crystal  symmetry  case  theory  remark  result
lithium interstitial in amorphous ZrO2  -  charge +1, Fermi level at mid-gap, mean over cells' lowest sites  PBEsol on r2SCAN geometries  not checked against measurements; a learned potential made the glass  solution energy (against bulk Li) -2.71 eV; solution energy (against a free Li atom) -4.39 eV
an extra Ru atom in hydrogenated amorphous carbon (a-C:H) with 36% H  -  charge -1, Fermi level at mid-gap, mean over cells' lowest sites  HSE06 on r2SCAN geometries  not checked against measurements; the glass is a bond-switching model; the glass settled further in some cells  solution energy (against a free Ru atom) -2.09 eV
amorphous silicon oxycarbide with 9% C and no H (modelled as Si42C10O64)  -  one NH3 molecule, at one cell's lowest site, centred 2.29 Å from the nearest atom of the undisturbed glass, closest contact N to Si 1.96 Å  r2SCAN on r2SCAN+rVV10 geometries  not checked against measurements; the glass is a bond-switching model; for the intact gas, which may also react with the glass  solution energy (from the free gas, negative if bound) -1.13 eV
hydrogenated amorphous silicon, with 10% H (modelled as H12Si108)  -  one N2 molecule, at one cell's lowest site, centred 2.22 Å from the nearest atom of the undisturbed glass, closest contact N to H 2.42 Å  PBE0-D3(BJ) on r2SCAN+rVV10 geometries  not checked against measurements; a learned potential made the glass; for the intact gas, which may also react with the glass  solution energy (from the free gas, negative if bound) 0.11 eV
cubic Hf1 N1  No. 225  one O atom captured by the N monovacancy, O next to 6 Hf, including the vacancy's formation, O taken from H2O with release of H2, removed N referred to the pure element  PBEsol on rescaled r2SCAN geometries  not checked against measurements  solution energy (without zero-point energy) 1.72 eV; solution energy (with zero-point energy from r2SCAN) 1.48 eV
densified non-crystalline SiO2  -  one CO molecule, at one cell's lowest site, centred 2.56 Å from the nearest atom of the undisturbed glass, closest contact C to O 2.69 Å  r2SCAN+rVV10  not checked against measurements; the glass is a bond-switching model  solution energy (from the free gas, negative if bound) -0.10 eV; zero-point correction to the solution energy 0.05 eV
cubic Rh  No. 225  Mo on a lattice site  RPBE on r2SCAN geometries  not checked against measurements  solution energy (against bulk Mo) -0.94 eV
molybdenum interstitial in amorphous Al2O3  -  charge +4, Fermi level at mid-gap, mean over cells' lowest sites  r2SCAN  not checked against measurements; a learned potential made the glass  solution energy (against bulk Mo) 3.40 eV; solution energy (against a free Mo atom) -2.21 eV